GGA-PBE run on PdRuSi2 (P21/m) finished: mean atomic volume = 14.3 A^3/atom
GGA-PBE run on CdMgO6Zn4 (#10), ε_biax = +1.6% in the (001) plane finished: mean atomic volume = 10.9 A^3/atom
rVV10 run on Ga2S2Se (P-3m1), at 1 GPa finished: mean atomic volume = 22.9 A^3/atom
PET-MAD-S 1.6+D3(BJ) (machine-learned potential) run on AlGaN3Y (#8), uniaxial strain ε = +0.75% along [001] finished: mean atomic volume = 12.7 A^3/atom